Calculations on the band of the Si-O stretch of OH bonded to Si (mixed with the motion of the slab's own bonds; the lower in wavenumber of 2 such; one mode per cell) at the reacting site before the step O-H* + SiHCl3 → O-SiHCl2* + HCl on a-SiO2 with 4.1 surface OH sites per nm² (cell covering 1.5 square nanometres) with r²SCAN+rVV10 (remark: one small patch, and a learned potential made the glass; less sure, as it couples to atoms that were held) yield a proportion of the band due to the named motion of 76 %. With r²SCAN+rVV10, we obtain for the band of the rock of NH2 bonded to Hf and Si (mixed with the Si-N stretch of NH2 bonded to Hf and Si; one mode per cell) at the reacting site before the step N-HfCl2(NH2)* + NH3 → N-HfCl(NH2)2* + HCl (earlier: HfCl4 binds at N-H and loses Cl as HCl, then NH3 replaces the grafted group's Cl with NH2, releasing HCl) on β-Si3N4(0001) (NH2: 6.0 nm⁻², NH: 6.0 nm⁻²) (cell covering 1.5 square nanometres) a proportion of the band due to the named motion of 32 %.